Simulation summary

With r2SCAN, we obtain for interstitial H in amorphous Sn-Zn oxide (Sn:Zn = 1:1) (charge -1, with H bonded to Sn at 1.79 Å, Zn at 1.91 Å, and 2.44 Å from the nearest O) (remark: a learned potential made the glass; this method's wavenumbers just missed their lab check) a highest H vibrational frequency in the harmonic approximation of 1661 cm⁻¹ and a Bader charge on H of -0.44 e.